Compound & Space group & Case & Theory & Remark & Result \\
\hline
gaseous MoO2Cl2(py) & - & name: dichlorodioxo(pyridine)molybdenum & ωB97M-V//ωB97X-D3(BJ) & - & Cl 3p share of the orbital emptied by vertical ionization 89 %; N 2p share of the orbital emptied by vertical ionization 5 %; root-mean-square radius of the orbital emptied by vertical ionization 2.2 Å \\
baddeleyite-type HfO2 & - & tungsten replacing hafnium, total magnetization (μB): 2 for q = 0, 3 for q = -1 & HISS + one-dimensional multiphonon theory with HSE06 coupling & a lower electronic state was found; other routes probably dominate; such values missed their lab check badly, and real capture can be far faster & direct multiphonon capture cross-section at 300 K (electron capture at charge 0) 2.2e-17 cm² \\
non-crystalline InGaZnO4 formed by cooling at 270 kelvin per picosecond & - & O atom (neighbours Ga at 1.83 Å (which has 4 O), Ga at 1.85 Å (4 O), Zn at 1.98 Å (5 O); 3.2 Å from the defect) at an O vacancy holding one H (charge +1; as H on metal; the missing O was bonded to 2 In and 2 Zn; nearest metals Zn at 2.0 Å, Zn at 2.0 Å, In at 2.1 Å, Zn at 3.2 Å and Ga at 3.3 Å) & r2SCAN meta-GGA & not checked against measurements; a learned potential made the glass; includes a lasting rearrangement of the glass; without the cell's charged background, about 0.2 eV higher per unit of positive charge; with the core hole its sign may differ & initial-state O 1s binding-energy shift (relative to its element's mean in the defect-free film) -0.20 eV; initial-state O 1s binding-energy shift (relative to the same atom without the defect) -0.56 eV \\
acid dissociation [ReO3Cl(H2O)2] ⇌ [ReO3Cl(OH)(H2O)]⁻ + H⁺ in water & - & - & DLPNO-CCSD(T)/CBS//B3LYP-D4 plus ωB97M-V/SMD solvation with no outer waters and a literature proton hydration energy & the same calculation in ωB97M-V/SMD missed its lab check; the method's mean absolute error on like measurements is 4.4 log units & pKa at 25 °C 1.9 \\
reaction Ti(CH3)2Cp2(g) + 2 SiCl4(g) + 8 H2(g) → TiSi2(s) + 6 C2H4(g) + 8 HCl(g) & - & - & ωB97M-V with measured sublimation enthalpies and rev-vdW-DF2's formation energy of the solid & this method missed its lab check & reaction enthalpy at 298 K 6.60 eV \\
the gas-phase dissociative ionization e⁻ + InCl(OEt) → In(OEt) + Cl⁺ + 2 e⁻ & - & - & CCSD(T)//ωB97X-D3(BJ) & not checked against measurements & thermochemical threshold energy at 0 K 14.84 eV \\
the reaction H2O* → OH* + H* on Si-terminated CoSi2(111) precovered with 5.4 SiCl per nm² & - & 1.12 nm² cell & harmonic transition-state theory on rev-vdW-DF2 & this method missed its lab check on clean surfaces' barriers; any barrier to entering the layer is left out & log10 of the reaction probability per collision from the gas (300 °C, if the layer doesn't block it) -1.4 \\
Ag(111) with 0.9 Br per nm² on its terrace & - & etch step *AgBr + *Br → AgBr2(g) (the Ag is an adatom, and takes Br from the terrace), 1.15 nm² cell & r²SCAN+rVV10 & the open-shell product is less sure & zero-point correction to the reaction energy (to the separated products) -0.01 eV \\
YAG (Y3Al5O12) & Ia-3d & interstitial As & r2SCAN meta-GGA & this charge state isn't settled & distance from the As atom to its nearest neighbour, O (charge +5) 1.75 Å; distance from the As atom to its nearest neighbour, O (charge +3) 1.73 Å; distance from the As atom to its nearest neighbour, O (charge +1) 1.85 Å; distance from the As atom to its nearest neighbour, O (charge -1) 1.88 Å \\
Al/Rh-terminated (110) face of RhAl with one silicon atom substituted at a top-layer aluminum site & - & - & r²SCAN+rVV10 on rescaled rev-vdW-DF2 geometries & the same calculation in rev-vdW-DF2 missed its lab check on pure metals & substitution energy (Si taken from solid Si, Al returned to solid Al) 0.28 eV; segregation energy (from the like site 4.3 Å deep, negative if this site is favored) -0.53 eV \\
an O vacancy with added S near the interface of amorphous Al2O3 on amorphous InGaZnO4 & - & 2.4 Å into the amorphous InGaZnO4 from interface 1 & r2SCAN meta-GGA & one site in one model; a nearby site is lower; a lower state of another sort isn't counted; a lower structure may be missing; includes a wider rearrangement of the stack; not checked against measurements & passivation reaction energy (negative if exothermic) exchanging atoms with orthorhombic S8 (Fermi level at mid-gap of amorphous InGaZnO4) -0.27 eV; passivation reaction energy (negative if exothermic) from H2S, releasing H2 (Fermi level at mid-gap of amorphous InGaZnO4) 0.02 eV \\
MoO2Cl2 adsorbed on the Mo(111) surface & - & - & optB88-vdW//rev-vdW-DF2 & the same calculation in rev-vdW-DF2 missed its lab check on binding energies; some starts fell apart, so it may be short-lived & harmonic free energy of adsorption at 10 Pa (200 °C) -4.59 eV; harmonic free energy of adsorption at 10 Pa (300 °C) -4.30 eV; harmonic free energy of adsorption at 10 Pa (400 °C) -4.01 eV \\
an N dangling bond (backed by three Ga) near the interface of Al2O3 on GaN(0001) & - & 1.0 Å into the GaN from interface 2, the N face, (000-1), of GaN against Al2O3, total charge +1, reaction: among the atoms of N-H + H on an anion, a step that breaks N-H, O-H, Al-O, Al-O and Al-O and forms N-H, O-Al and O-H & HISS + transition-state theory with a kT/h prefactor & one path at one site in one model; a more direct path may be much lower; more than one step, with one saddle converged; not checked against measurements & log10 of the zero-point-corrected reverse rate per second (at 125 °C) -7.5; log10 of the zero-point-corrected reverse rate per second (at 400 °C) 1.1 \\
single Bi atom adsorbed on Cu(111) & - & - & DFT (PBEsol) & the same calculation in r2SCAN+rVV10 missed its lab check on barriers & hopping diffusion barrier in the easiest direction 0.033 eV \\
lone Ir adatom on a double pseudomorphic Cu layer supported on Ir(111) & - & - & DFT (PBEsol) & not checked against measurements; the adatom is metastable, as it's lower once it enters or rearranges the surface; it's partly embedded in the top layer; the added element's arrangement is assumed & hopping diffusion barrier in the easiest direction 0.503 eV; barrier for exchange with a surface atom 0.035 eV \\
slab model of the monoclinic Hf0.5Zr0.5O2 (111) surface (P21/c, free-standing, 5 cation layers) & - & alternating Hf and Zr planes, 2 H2O adsorbed per 49 Å² cell on each surface & r²SCAN+rVV10 & not checked against measurements; sensitive to the arrangement of H & change from the bulk in the spacing between cation layers 1 and 2 (counted from the face with the higher vacuum level) 0.4 %; change from the bulk in the spacing between cation layers 2 and 3 (counted from the face with the higher vacuum level) 0.2 %; change from the bulk in the spacing between cation layers 3 and 4 (counted from the face with the higher vacuum level) 0.2 %; change from the bulk in the spacing between cation layers 4 and 5 (counted from the face with the higher vacuum level) 0.3 % \\